Cs₂ThCl₆ [P3̄m1, no. 164] by r²SCAN+rVV10 -> average partial charge on cesium by Bader partitioning 0.88 e, average partial charge on thorium by Bader partitioning 2.60 e, average partial charge on chlorine by Bader partitioning -0.73 e
BaMg₂Ag₂ [I4/mmm, no. 139] by r2SCAN -> avg. Bader vol. (Ba) 30.6 Å3, avg. Bader vol. (Mg) 15.6 Å3, avg. Bader vol. (Ag) 37.7 Å3
TiNbCuAu [P4mm, no. 99] by r2SCAN -> optical reflectivity R at 450 nm 54 %, optical reflectivity R at 550 nm 63 %, optical reflectivity R at 633 nm 59 %, optical reflectivity R at 650 nm 60 %
Cs₂Li₂GeCl₆ [C2/m, no. 12] by r²SCAN+rVV10 -> electron density-of-states effective mass 0.98 m_0, effective density of states for electrons at T = 300 K 2.4e+19 cm⁻³, splitting between the lowest and second-lowest conduction bands 0.61 eV, hole effective mass 1.9 m_0, valence band DOS mass 3.7 m_0, effective density of states for holes at T = 300 K 1.8e+20 cm⁻³